Calculated properties

With harmonic transition-state theory on RPBE//rev-vdW-DF2, we obtain for H2O* + I* → HI* + OH* on NiSi(010) (axes b < a < c) with mixed Ni/Si termination a log10 of the forward rate constant in s⁻¹ (200 °C, per site at unit coverages) of 4.2, a log10 of the forward rate constant in s⁻¹ (300 °C, per site at unit coverages) of 5.7, a log10 of the forward rate constant in s⁻¹ (400 °C, per site at unit coverages) of 6.8 and a log10 of the backward rate constant in s⁻¹ (300 °C, per site at unit coverages) of 8.2.
With r2SCAN+rVV10, we obtain for the etch step (*O)SiF3 + HCl(g) + NH3(g) → *OH + NH3(g) + SiClF3(g) (HCl breaking the last Si-O back bond, with NH3 as the proton's relay; once the site has reacted with 2 HF) on hydroxylated α-cristobalite SiO2(101) (4.9 OH/nm², single silanols) (1.63 nm² surface cell) (remark: not checked against measurements; a better way to the gas may need less) a desorption energy of both gaseous products of 1.21 eV.